Simulation summary

Task: estimate the DD-RSH-CAM result for Ta-site Sb (SbTa) in B-tantala (remark: this charge state isn't settled).
Answer: distance between Sb and its nearest neighbor O in the +2 charge state 1.86 Å and antimony displacement from the lattice site in the +2 charge state 0.21 Å

Task: estimate the DD-RSH-CAM result for Zn-site Sb (SbZn) in orthorhombic MgZnO2 (magnesium zinc oxide) in Pmc2_1, orthorhombic (ordered alloy) (remark: this charge state isn't settled).
Answer: distance between Sb and its nearest neighbor O in the +3 charge state 1.89 Å, antimony displacement from the lattice site in the +3 charge state 0.27 Å, distance between Sb and its nearest neighbor O in the +1 charge state 2.07 Å and antimony displacement from the lattice site in the +1 charge state 0.06 Å